## NiRuSbO6 (P-31c)
r2SCAN results
average spin moment m_s per Ni site including the moments it induces: 1.9 μB
average spin moment m_s per Ru site including the moments it induces: 2.78 μB